DFT results

formula	space group	case	method	remark	result
atomic N adsorbed on 4H-SiC(0001), with one OH on each top Si atom	-	θ = 1.02 nm⁻²	RPBE-D3//r²SCAN+rVV10	not checked against measurements; an idealized termination; at best metastable, as a reacted form is lower in r2SCAN+rVV10	E_slab+ads − E_slab − E_ads,free -0.07 eV; adsorption energy E_ads, with ½ E(N2) as the adsorbate reference 4.98 eV
InGaZnO4 (amorphous)	-	O atom (bonded to 2 Ga and 1 Zn; 2.94 Å from the defect) at interstitial H (charge +1; as a hydroxyl; nearest metals In at 2.4 Å, In at 2.6 Å, Ga at 2.9 Å, In at 3.0 Å and Ga at 3.1 Å)	r2SCAN meta-GGA	such values missed their lab check; a learned potential made the glass	¹⁷O NMR quadrupolar coupling parameter C_Q 5.91 MHz; asymmetry η_Q of the quadrupole coupling tensor 0.06
monoclinic hafnium oxide	P21/c	Rh_Hf center	r²SCAN with HSE06 band edges	a lower state may be missing; a charge may not be stable; the carriers may be the host's own; a further charge may be stable	most positive stable charge 3 e
vacancy-compensated Sr-doped Pca2₁ ZrO2, Sr on 3.12% of cation sites and vacancies on 1.56% of O sites	-	(001) film, ε_xx = ε_yy = -1%, single SQS cell (Zr31SrO63)	r²SCAN+rVV10	not checked against measurements	ε_r^S (static, mean) 24.3; κ along the surface normal of the film (static, fixed strain) 27.1; average high-frequency dielectric constant ε_∞ 5.00; static dielectric constant for E ∥ a (long axis), clamped cell 20.8; static dielectric constant along b at fixed strain 24.8; static dielectric constant along the polar c axis at fixed strain 27.1